DFT results

[r2SCAN+rVV10] Al2SbP (P-4m2): average volume per atom = 24.5 A^3/atom